Simulation summary

Ti2Te3 (#148)
functional: optB86b-vdW
N(E) within ~0.2 eV of EF: 0.689 states/eV per atom

CaAuAs (#187), +2.4% [1-100] uniaxial strain, lateral dimensions fixed
functional: r²SCAN+D3(BJ)
N(E) within ~0.2 eV of EF: 0.220 states/eV per atom
Fermi-surface average of vF: 4.127 10⁵ m/s

HfCoGa2 (#63), -1% isotropic strain within the (100) plane
functional: hybrid DFT (HSE06)
N(E) within ~0.2 eV of EF: 0.342 states/eV per atom

CoAu3Ta4 (#164)
functional: hybrid DFT (HSE06)
N(E) within ~0.2 eV of EF: 0.413 states/eV per atom

YRu2P2 (P4/nmm)
functional: hybrid DFT (HSE06)
N(E) within ~0.2 eV of EF: 0.372 states/eV per atom

Cu5Zn2Al (#139)
functional: r²SCAN+SOC
N(E) within ~0.2 eV of EF: 0.260 states/eV per atom

V2Ta5 (#139)
functional: DFT (r2SCAN)
N(E) within ~0.2 eV of EF: 1.364 states/eV per atom

Cd3MnS2Se2 (R-3m)
functional: DFT (PBEsol)
remark: doubtful
N(E) within ~0.2 eV of EF: 0.202 states/eV per atom